First-principles data

Q: What does r2SCAN give for a Zn atom (bonded to 3 O; to 4 O without the defect; 2.18 Å from the defect) at an O vacancy (charge 0; the missing O was bonded to 1 In, 1 Ga and 2 Zn; nearest metals In at 1.5 Å, Ga at 1.8 Å, Zn at 2.2 Å, Zn at 2.7 Å and Ga at 3.5 Å) in amorphous phase of InGaZnO4 (3 K/ps quench) (remark: not checked against measurements; a learned potential made the glass; includes a lasting rearrangement of the glass; with the core hole its sign may differ)?
A: The Zn 1s binding energy shift in the initial-state approximation, relative to the Zn mean in the pristine film is 0.55 eV and the Zn 1s BE shift (initial state only, same atom, defective minus pristine) is 0.50 eV.